r2SCAN predicts that the (100) surface of BaAu2ZnIn (I-4m2) (9.0 Å film) has a work function of 3.26 eV. HSE06 gives a (100)-oriented BaSr2Pd2 surface (Cmc2_1, no. 36) (8.9 Å slab) a work function of 2.49 eV. PBEsol+D3 predicts that ordered ZnAl0.5In0.5NO (Pc, no. 7) has a volume of 12.2 Å³/atom. HSE06 gives TaTi2Fe (Ama2) a theoretical band gap of 0.00 eV. SevenNet-l3i5 (machine-learned potential) gives a neutral selenium-site vacancy in ordered ScSe0.25S0.75 (Pm-3m, no. 221) (32-atom supercell, referenced to the pure elements) a formation energy of 3.40 eV. PET-OMAD-S (machine-learned potential) predicts that a neutral titanium-site vacancy (site 1 of 2) in Ti4AlSiC2 (P-6m2, no. 187) (32-atom supercell, referenced to the pure elements) has a formation energy of 5.49 eV. optB86b-vdW gives a substitutional iodine impurity at the selenium site (site 2 of 3) in Mg2CdSe3 (Cc, no. 9) (on 1 of 18 sublattice sites) a theoretical widest gap near the Fermi level of 1.752 eV and a theoretical gap between filled and empty levels of 0.000 eV. PBEsol predicts that Cu2CdGeS2Te2 (Fmm2, no. 42) has a theoretical gap between filled and empty levels of 0.000 eV. MS-B86bl gives a substitutional phosphorus impurity at the nitrogen site (site 1 of 3) in NaC4N3 (sodium tricyanomethanide) (P-1, no. 2) (on 1 of 18 sublattice sites) (remark: doubtful: it includes the strain energy of another functional's geometry) a substitution energy of 1.45 eV. r2SCAN gives a neutral Sr vacancy (site 1 of 2) in Sr3ScIn12 (P4/mmm) (32-atom cell) a mean outward shift of the defect site's first shell of neighbours of -0.172 Å and a largest shift of a host atom of 0.263 Å. HSEsol gives the (110) surface of MgTiTa (P4/nmm) (4.6 Å film) a density of states within about 0.2 eV of the Fermi level of 1.044 states/eV per atom. HSE06 gives a substitutional selenium impurity at the nitrogen site (site 6 of 6) in HfZr4TiN6 (P4mm, no. 99) (on 1 of 24 sublattice sites) a substitution energy of 4.70 eV. r2SCAN gives a neutral native iron interstitial in Ti3FeS6 (P-31c, no. 163) (40-atom supercell, referenced to the pure elements) a formation energy of 0.36 eV. rSCAN predicts that a substitutional germanium impurity at the phosphorus site in RaCd2P2 (P-3m1, no. 164) (on 1 of 12 sublattice sites) (remark: doubtful: the moment doesn't fit the electron count, so bands are partly filled on this k-mesh) has a net spin moment of the cell of 0.553 μB and a largest spin moment on one atom of 0.080 μB. r2SCAN gives a neutral native yttrium interstitial in Y2Pt3CuGa4 (P-4m2, no. 115) (30-atom simulation cell) a largest shift of a host atom of 2.563 Å. r2SCAN predicts that Zr2PtGe2 (P4/mbm) has a volume of 17.8 Å³/atom. LDA predicts that the (100) surface of Ir3Zn (Imm2) (4.1 Å film) has a density of states within about 0.2 eV of the Fermi level of 1.452 states/eV per atom. HSE06 predicts that Ag substituting for Mg (site 2 of 5) in Mg14InSn (P4/mmm) (1 in 28) has a substitution energy of -0.34 eV. HISS gives Ca2ZnGa3Al4 (P-4m2, no. 115) a density of states within about 0.4 eV of the Fermi level of 0.186 states/eV per atom. HSE06 predicts that a substitutional magnesium impurity at the beryllium site (site 2 of 2) in ordered BeSn0.5Si0.5As2 (I-4, no. 82) (on 1 of 10 sublattice sites) (remark: doubtful: it includes the strain energy of another functional's geometry) has a substitution energy of -0.26 eV. WC gives TiAl2 (I41/amd) a density of states within about 0.4 eV of the Fermi level of 0.461 states/eV per atom. HSE06 gives a (11-20)-oriented ordered CdS0.6Te0.4 surface (R3m, no. 160) (8.6 Å slab) a theoretical band gap of 2.19 eV. As measured, CdS0.6Te0.4 (alloy) has an optical gap of 1.54 eV (film, direct allowed transition, Tauc plot). r2SCAN gives Mn2ZnGa (Fm-3m, no. 225) a density of states within about 0.2 eV of the Fermi level of 0.451 states/eV per atom, a mean Fermi velocity of 5.239 10⁵ m/s, a spin polarisation near the Fermi level of -37.42 % and a largest spin moment on one atom of 3.728 μB. SCAN+rVV10 gives Ga substituting for Pd in PdSe2 (Pa-3) (1 in 8) a density of states within about 0.4 eV of the Fermi level of 0.544 states/eV per atom.